DFT results

(3-1-21)-oriented rhombohedral Ca13Au7 surface in R-3, No. 148; r²SCAN; surface energy 0.6 J/m2
(102)-oriented chalcopyrite copper aluminum ditelluride surface; r²SCAN; surface energy 0.5 J/m2
(1-10)-oriented triclinic HfSn15H64 surface in P1, No. 1; r²SCAN+rVV10; surface energy 0.1 J/m2
Ba2Rh2Sn in Immm, (114) surface; r²SCAN; surface energy 0.6 J/m2
(001)-oriented orthorhombic TiFe5 surface in Cmmm, No. 65; r²SCAN; surface energy 2.4 J/m2
CuZn2GaS4 in Cm, (001) surface; r²SCAN; surface energy 0.5 J/m2
Gd3Zn11 in Immm, (011) surface; r²SCAN; surface energy 1.2 J/m2
(100)-oriented orthorhombic Cu2SiS3 surface in Cmc2_1, No. 36; r²SCAN; surface energy 0.3 J/m2